At the HSE06 level, orthorhombic BaSbP (Cmmm) (under 4.5 GPa pressure) shows a computed bandgap energy of 0.00 eV. Measurements on Ta (phase not stated) find a band gap of 0 eV (a metal, no gap). At the r2SCAN-L level, A15 tantalum shows a computed bandgap energy of 0.00 eV. Experiment gives SiC (P63mc) a band gap of 3.26 eV (4H, indirect). According to ωB97X, 4H-silicon carbide (P63mc) has a computed bandgap energy of 8.19 eV. According to HSE06, Mg2Cd3S5 (Cm) has a computed bandgap energy of 2.93 eV. According to QSGW, trigonal TiCsO6I (P312) has a computed bandgap energy of 5.65 eV. According to r2SCAN, Ga5As4Sb (I-4m2) (on the lattice of Al5As4Sb) has a computed bandgap energy of 0.50 eV. At the HSE06 level, cubic Hf4CB3 (Pm-3m) shows a computed bandgap energy of 0.00 eV. According to r2SCAN, tetragonal AlCoTi (I4mm) (-1.5% [001] uniaxial strain, lateral dimensions fixed) has a computed bandgap energy of 0.00 eV. According to HSE12s, tetragonal MnV2Ti2 (I4/mmm) has a computed bandgap energy of 0.00 eV. At the r2SCAN level, Ag3Cu5 (Cmmm) shows a computed bandgap energy of 0.00 eV. At the HSE06 level, orthorhombic rubidium hydrosulfide (RbHS) (Cmc21) (under 3 GPa pressure) shows a computed bandgap energy of 4.87 eV. At the r2SCAN level, tetragonal AlMgCa (P4/nmm) (under 2 GPa pressure) shows a computed bandgap energy of 0.00 eV.